HSE06 on r²SCAN geometries gives an H atom (neighbours Ga at 1.62 Å (which has 3 O), In at 2.14 Å (4 O); nearest O at 2.78 and 2.81 Å) at an O vacancy holding one H (charge 0; as H on metal; the missing O was bonded to 2 In and 1 Ga; nearest metals Ga at 1.7 Å, In at 2.3 Å, In at 3.3 Å, Ga at 3.5 Å and Zn at 3.7 Å) in amorphous InGaZnO4 cooled from the melt at 270 K/ps (remark: a learned potential made the glass; this form is never the stable one in HSE06) a spin-up minus spin-down s-electron count in the atomic PAW sphere of 0.003 electrons.